Simulation summary

Task: estimate the r2SCAN+rVV10 result for S2SnSr (100) (P21/c) (S termination above Sn and S).
Answer: surface relaxation Δz of the outer S atoms (relative to the slab center, outward positive) -0.08 Å

Q: What does hybrid DFT (HSE06) give for a vacancy on the S sublattice in AsInS4 (I-4)?
A: The (-/2-) double acceptor level above the valence band is 2.61 eV and the (-/2-) double acceptor level below the conduction band is 0.33 eV.

Task: estimate the DFT (r2SCAN) result for a dilute Cu solute in luberoite (Pt5Se4) (remark: it replaces Pt).
Answer: solution energy at the solubility limit 0.68 eV and ΔV -1.7 Å³ per solute atom

Q: What does r2SCAN+rVV10 give for the (0001) surface of CrVS4 (P-6m2) (ending in S over V and, on the other side, ending in S over Cr)?
A: The average surface energy of the two slab faces is 0.18 J/m², the E_cleav is 23.0 meV/Å² and the mean direction-averaged surface stress (tensile positive) is 0.0 N/m.

Task: estimate the hybrid DFT (HSE06) result for a (010)-oriented surface of open-framework Si (Si24) (Si termination above Si and Si, from the bulk band edges).
Answer: VBM depth below vacuum 5.10 eV
When Si (Fd-3m) is measured, the ionisation energy is 5.17 eV.

Q: What does hybrid DFT (HSE06) give for Tm incorporated on the Li sublattice in Li2NbO6Ta (R3) (at (0, 0, 0), Wyckoff 3a) (remark: further charges may be stable; 4f levels left out)?
A: The (2+/+) double donor level above the valence band is 4.41 eV and the (2+/+) double donor level below the conduction band is 0.74 eV.

Q: What does r2SCAN+rVV10 with HSE06 band edges give for antisite K on the Tb sublattice in KS2Tb (R-3m) (remark: further charges may be stable)?
A: The 0–0 transition energy for electron capture starting from charge state -1 is 2.21 eV, the reorganisation energy λ for electron capture by a centre of charge -1 is 0.55 eV, the average phonon energy for electron capture in charge state -1 is 23 meV, the lower-bound estimate of the Huang–Rhys parameter S for electron trapping in charge state -1 is 23.5, the classical barrier for nonradiative electron capture in the -1 charge state is 1.28 eV and the luminescence peak if a centre of charge -1 captures an electron radiatively is 1.67 eV.

Q: What does r2SCAN+rVV10 give for patronite S4V (11-1) (2 S termination above S)?
A: The mean tensile surface stress (τ11 + τ22)/2 is 0.0 N/m.

Task: estimate the r2SCAN with HSE06 band edges result for antisite In on the Sn sublattice in In2O5Sn (Cmcm).
Answer: 0–0 transition energy for electron capture starting from charge state 0 1.65 eV, reorganisation energy λ for electron capture by a centre of charge 0 1.00 eV, average phonon energy for electron capture in charge state 0 45 meV, lower-bound estimate of the Huang–Rhys parameter S for electron trapping in charge state 0 22.2, classical barrier for nonradiative electron capture in the 0 charge state 0.10 eV and luminescence peak if a centre of charge 0 captures an electron radiatively 0.65 eV

Task: estimate the r2SCAN+U result for CaO3V (010) (P-1) (O termination above Ca).
Answer: surface relaxation Δz of the outer O atoms (relative to the slab center, outward positive) 0.02 Å

Task: estimate the r2SCAN with HSE06 band edges result for F incorporated on the Se sublattice in CdCu2SSe3Sn (Cm) (4b (0.14 0.25 0.77), allowed μi giving the lowest defect E_form).
Answer: E_form at the VBM (q = +1) 0.68 eV, E_form at the VBM (q = 0) 1.41 eV and E_form at the VBM (q = -1) 2.16 eV

Q: What does r2SCAN with HSE06 band edges give for Li incorporated on the Zn sublattice in Mg3O4Zn (P-43m) (remark: further charges may be stable)?
A: The unpaired electron count at charge 0 is 1 and the unpaired electron count at charge -1 is 0.00.

Task: estimate the r2SCAN+rVV10 with HSE06 band edges result for F on Se's site in La3ZnGaSe7 (P63) (site 6c at 0.09 0.57 0.73).
Answer: free-to-bound emission linewidth at 300 K (electron capture in charge state 0) 0.45 eV

Task: estimate the DFT (r2SCAN) result for the (001) surface of Li2CuO2 (C2/m) (ending in Li over O).
Answer: mean tensile surface stress (τ11 + τ22)/2 1.4 N/m

Q: What does hybrid DFT (HSE06) give for C8HN4O2Rb (001) (P21/c) (N termination above C, from the bulk band edges)?
A: The EA is 4.80 eV.

Q: What does hybrid DFT (HSE06) give for a F interstitial in AlBa3F9 (Pnma)?
A: The (+/0) donor level above the valence band is 0.53 eV, the (+/0) donor level below the conduction band is 8.42 eV, the (0/-) acceptor level above the valence band is 2.14 eV and the (0/-) acceptor level below the conduction band is 6.81 eV.